Computed values

According to optB88-vdW//rev-vdW-DF2, Al(CH3)2Cl* → Al(CH3)Cl* + CH3* over NiAl(110) terminated by Al and Ni, CH2CHCH2 precoverage 3.2 nm⁻² (slab cell with a surface area of 0.94 nm²) (remark: the same calculation in rev-vdW-DF2 missed its lab check on clean surfaces' barriers; the barrier may be too high, as the path starts above the reactants' lowest state; the saddle has no imaginary mode on a rigid slab) has an activation energy (Ea) relative to the adsorbed reactant state of 0.70 eV, a transition-state energy referenced to the vapour-phase reactant of -0.44 eV and a transition-state energy relative to that on the clean surface, both referenced to the gas phase of 0.48 eV.

According to RPBE//rev-vdW-DF2, the reaction Ru(CH2CHCH2)2(cod)* → Ru(CH2CHCH2)(cod)* + CH2CHCH2* on Ru(0001) precovered with 10.1 H per nm² (1.59 nm² cell, cod: 1,5-cyclooctadiene) (remark: the search may have missed a lower arrangement of the layer; the reactant is unbound in this method, so this means little) has an activation energy (Ea) relative to the adsorbed reactant state of 0.63 eV.

At the r²SCAN+rVV10//rev-vdW-DF2 level, the reaction CHOH* → CH* + OH* on Mo/Si-terminated tetragonal MoSi2(110) (remark: the same calculation in rev-vdW-DF2 missed its lab check) shows an activation energy (Ea) relative to the adsorbed reactant state of 0.13 eV.

At the optB88-vdW//rev-vdW-DF2 level, the formation of HCO* and OH* from HCOOH* on molybdenum (110) precovered with C6H6 at an areal density of 1.7 × 10¹⁴ cm⁻² (slab cell with a surface area of 1.75 nm²) (remark: the same calculation in rev-vdW-DF2 missed its lab check on clean surfaces' barriers) shows an activation energy (Ea) relative to the adsorbed reactant state of 0.12 eV and an Ea,rev (from separately adsorbed products) of 1.51 eV.

According to RPBE//rev-vdW-DF2, the decomposition of surface-bound Ir(CH2CHCH2)(CO)3 to surface-bound Ir(CH2CHCH)(CO)3 and H on Ir(211) with 7.7 coadsorbed CO per nm² (slab cell with a surface area of 1.82 nm²) (remark: an adsorbed state may be short-lived; it may split as it lands; only an estimate, as no saddle converged; the reactant is unbound in this method, so this means little) has an activation energy (Ea) relative to the adsorbed reactant state of 0.88 eV.

At the optB88-vdW//rev-vdW-DF2 level, the reaction Ni(tmeda)(C2H5)Cl* → Ni(tmeda)Cl* + C2H5* on Al-terminated Ni2Al3(10-11) (tmeda: tetramethylethylenediamine) (remark: the same calculation in rev-vdW-DF2 missed its lab check; a bond is so stretched that an adsorbate may be little more than its pieces; a pose with a barely broken bond is lower) shows an activation energy (Ea) relative to the adsorbed reactant state of 0.30 eV.

At the RPBE//rev-vdW-DF2 level, the surface reaction SiF3I* → SiF3* + I* over ZrSi2(021), Si-terminated, axes c < a < b (remark: the saddle is mainly another motion than the bond's breaking; the reactant is unbound in this method, so this means little) shows an activation energy (Ea) relative to the adsorbed reactant state of 0.25 eV.

At the r²SCAN+rVV10//rev-vdW-DF2 level, the reaction BH2OC(CH3)(CHC(CH3)(O))* → BHOC(CH3)(CHC(CH3)(O))* + H* on Rh(211) (remark: the same calculation in rev-vdW-DF2 missed its lab check; a lower, chelated state may have been missed; the slab's lower magnetic state isn't used) shows an activation energy (Ea) relative to the adsorbed reactant state of 0.28 eV.

According to optB88-vdW//rev-vdW-DF2, TaF(ad) → Ta(ad) + F(ad) on the Si-terminated TaSi2(10-12) slab pre-dosed with 3.9 Cl per nm² (slab cell with a surface area of 1.53 nm²) (remark: the same calculation in rev-vdW-DF2 missed its lab check on clean surfaces' barriers) has an activation energy (Ea) relative to the adsorbed reactant state of 1.34 eV and a transition-state energy relative to that on the clean surface, both referenced to the gas phase of 0.15 eV.

At the rev-vdW-DF2 level, the surface reaction CoCl2(ads) → CoCl(ads) + Cl(ads) on Co/Si-terminated CoSi(100) initially covered with 5.1 I adatoms per nm² (slab cell with a surface area of 1.17 nm²) (remark: this method missed its lab check on clean surfaces' barriers; the layer rearranges into a higher form than its reference, and a lower one may exist; the search may have missed a lower arrangement of the layer) shows an activation energy (Ea) relative to the adsorbed reactant state of 0.49 eV, an Ea,rev (from separately adsorbed products) of 0.49 eV, a transition-state energy referenced to the vapour-phase reactant of -1.54 eV and a transition-state energy relative to that on the clean surface, both referenced to the gas phase of 1.79 eV.

At the r²SCAN+rVV10//rev-vdW-DF2 level, CH2CHCC(a) → CHCHCC(a) + H(a) on RuAl(110)-Al/Ru (remark: the same calculation in rev-vdW-DF2 missed its lab check; the slab's lower magnetic state isn't used) shows an activation energy (Ea) relative to the adsorbed reactant state of 0.22 eV.

At the optB88-vdW//rev-vdW-DF2 level, cyclo[C(CH3)(NCH3)N(CH3)SiH]* + * → cyclo[C(CH3)(NCH3)N(CH3)Si]* + H* on Ni/Si-terminated NiSi(010), Miller indices referred to axes with b < a < c (remark: the same calculation in rev-vdW-DF2 missed its lab check; only an estimate, as no saddle converged) shows an activation energy (Ea) relative to the adsorbed reactant state of 0.16 eV.

According to rev-vdW-DF2, the reaction Zr(CH3O)(MeCp)2(CH3)* → Zr(CH3O)(MeCp)2(CH2)* + H* on Al-terminated D023-ZrAl3(110) (remark: this method missed its lab check) has an activation energy (Ea) relative to the adsorbed reactant state of 0.66 eV and a transition-state energy referenced to the vapour-phase reactant of -0.65 eV.

At the rev-vdW-DF2 level, the reaction Ti(N(CH3)2)3(Cp)* → Ti(CH3NCH2)(N(CH3)2)2(Cp)* + H* on Si-terminated C54-TiSi2(111) precovered with 17.6 Ti per nm² (1.82 nm² cell) (remark: this method missed its lab check on clean surfaces' barriers; the program warned about an electronic state; an adsorbed state may be short-lived) shows an activation energy (Ea) relative to the adsorbed reactant state of 0.31 eV.

According to r²SCAN+rVV10//rev-vdW-DF2, the cyclo[CH(SiCl3)CHCHCHCH](a) → Cp(a) + SiCl3(a) step on a Ti5Si3(0001) slab with mixed Si–Ti termination (remark: the same calculation in rev-vdW-DF2 missed its lab check; run without spin, with rev-vdW-DF2's change with spin added; the program warned about an electronic state; only an estimate, as no saddle converged; further bonds break past the saddle) has an activation energy (Ea) relative to the adsorbed reactant state of 0.66 eV and a transition-state energy referenced to the vapour-phase reactant of -1.72 eV.

According to optB88-vdW//rev-vdW-DF2, H loss from cyclo[CH(CH2CH3)CH2CH2CH2CH2]* to the surface, giving cyclo[C(CH2CH3)CH2CH2CH2CH2]* + H*, on Co/Si-terminated CoSi2(110) (remark: the same calculation in rev-vdW-DF2 missed its lab check) has an activation energy (Ea) relative to the adsorbed reactant state of 1.34 eV and a transition-state energy referenced to the vapour-phase reactant of 0.53 eV.

According to RPBE//rev-vdW-DF2, CH3I* → CH3* + I* on Al/Cu-terminated η2-CuAl(001) (axes b < c < a) has an activation energy (Ea) relative to the adsorbed reactant state of 0.58 eV and a transition-state energy referenced to the vapour-phase reactant of 0.49 eV.

According to rev-vdW-DF2, the reaction HfH(NH)F* → Hf(NH)F* + H* on Hf/N-terminated HfN(100) (remark: this method missed its lab check) has an activation energy (Ea) relative to the adsorbed reactant state of 0.85 eV.

At the optB88-vdW//rev-vdW-DF2 level, the reaction Cu(P(CH3)3)(acac)* → Cu(acac)* + P(CH3)3* on Al-terminated θ-CuAl2(001) precovered with 5.5 CH3 per nm² (1.83 nm² cell, acac: acetylacetonate) (remark: the same calculation in rev-vdW-DF2 missed its lab check on clean surfaces' barriers; the surface itself rearranges; the layer rearranges into a higher form than its reference, and a lower one may exist; it may split as it lands; the saddle has no imaginary mode on a rigid slab; further bonds break past the saddle) shows an activation energy (Ea) relative to the adsorbed reactant state of 1.61 eV.

At the r²SCAN+rVV10//rev-vdW-DF2 level, the reaction Ni(tmeda)* → Ni* + tmeda* on Si-terminated NiSi2(111) precovered with 15.6 Ni per nm² (1.15 nm² cell, tmeda: tetramethylethylenediamine) (remark: the same calculation in rev-vdW-DF2 missed its lab check on clean surfaces' barriers; the barrier may be too high, as the path starts above the reactants' lowest state; the saddle has no imaginary mode on a rigid slab; the program warned about an electronic state) shows an activation energy (Ea) relative to the adsorbed reactant state of 0.65 eV, an Ea,rev (from separately adsorbed products) of 0.69 eV and a transition-state energy relative to that on the clean surface, both referenced to the gas phase of 0.45 eV.

According to rev-vdW-DF2, the reaction IrF6* → IrF5* + F* on Si-terminated IrSi(011) (axes b < a < c) precovered with 7.6 Cl per nm² (1.57 nm² cell) (remark: this method missed its lab check on clean surfaces' barriers; the barrier may be too high, as the path starts above the reactants' lowest state; the layer rearranges into a higher form than its reference, and a lower one may exist; the saddle is mainly another motion than the bond's breaking) has an activation energy (Ea) relative to the adsorbed reactant state of 0.31 eV.

According to RPBE//rev-vdW-DF2, the formation of ScBr2* and Br* from ScBr3* on the Al/Sc-terminated Al3Sc(111) slab with CH3CH(CH2)CH3 preadsorbed at a surface density of 3.4 nm⁻² (slab cell with a surface area of 1.16 nm²) (remark: the layer rearranges into a higher form than its reference, and a lower one may exist; the barrier may be too high, as the path starts above the reactants' lowest state; the saddle has no imaginary mode on a rigid slab; the reactant is unbound in this method, so this means little) has an activation energy (Ea) relative to the adsorbed reactant state of 0.61 eV.

At the optB88-vdW//rev-vdW-DF2 level, CF_ad → Cad + F_ad on the (111) surface of Pt (remark: the same calculation in rev-vdW-DF2 missed its lab check) shows an activation energy (Ea) relative to the adsorbed reactant state of 1.80 eV.

At the r²SCAN+rVV10//rev-vdW-DF2 level, the reaction Sc(N(CH3)2)* → Sc(CH3NCH2)* + H* on Sc/Si-terminated ScSi(010) (axes c < a < b) (remark: the same calculation in rev-vdW-DF2 missed its lab check; the barrier may be too low, as DFT didn't follow the whole path) shows an activation energy (Ea) relative to the adsorbed reactant state of 0.68 eV.